Crystal, System, Method, Remark, Smallest bond length d(N–Si) [angstrom], Longest N-Si bond distance [angstrom]
amorphous Si3N4 surface with 4.3 NH2 and 4.3 NH groups per nm², "surface N atom (bonded to 3 Si; 3.7 Å below the adsorbate-free surface's top heavy atom) beside intact adsorbed Ti(NMe2)4, surface coverage 0.86 nm⁻²", r2SCAN+rVV10, "one small patch, and a learned potential made the glass; the surface is metastable, as it has a lower form; partly dissociated, with a bond stretched by over 18%; a bond of the surface opens", 1.73, 1.81